orthorhombic GaIn2P3 [Imm2, no. 44]
functional: DFT (LDA)
ΔE_f: -0.27 eV/atom

In4SbAs3 [I-42m]
functional: DFT-PBE
ΔE_f: 0.03 eV/atom

K4NaAgCl6 [Cmmm]
functional: PET-OMat-S (machine-learned potential)
ΔE_f: -1.79 eV/atom

monoclinic Pt4GeSi3 [Pm, no. 6]
functional: DFT-PBE
ΔE_f: -0.61 eV/atom

monoclinic NbTaLa2O8 [P2, no. 3]
functional: DFT-PBEsol
ΔE_f: -3.30 eV/atom

trigonal Al3P2As [P3m1, no. 156]
functional: DFT (LDA)
remark: doubtful: it includes the strain energy of another functional's geometry
ΔE_f: -0.55 eV/atom

rhombohedral TaS2 [R-3m, no. 166], sheet, number of layers: 1
functional: MS2
remark: doubtful: it includes the strain energy of another functional's geometry
ΔE_f: -1.06 eV/atom

B1 TaC
functional: MS2
remark: doubtful: it includes the strain energy of another functional's geometry
ΔE_f: -0.59 eV/atom
experiment: formation enthalpy -35 kcal/mol (298 K)

Cs2PbSnCl6 [P4/mmm]
functional: LDA+SOC
remark: doubtful: it includes the strain energy of another functional's geometry
ΔE_f: -1.61 eV/atom

monoclinic NbTa4C5 [C2/m, no. 12]
functional: DFT-PBE
ΔE_f: -0.66 eV/atom

Co23B6 [Fm-3m]
functional: DFT-PBEsol
ΔE_f: -0.18 eV/atom

monoclinic Ti4PbSrBa2O12 [Cm, no. 8]
functional: DFT-PBEsol
ΔE_f: -3.03 eV/atom